At the DD-PBE0 on HSE06 geometries level, a defect pair of a vacant N site and Ca incorporated on the Ga sublattice in hexagonal GaN (charge +1, spin 1/2, about Cs symmetry, nucleus: Ga with 4 N at 1.92 to 1.99 Å, 5.31 Å from the atom with the most spin, mean of 2 alike) shows a ⁶⁹Ga quadrupole coupling constant of 17.6 MHz and a spin density integrated over the atom's Voronoi cell of 0.004 electrons.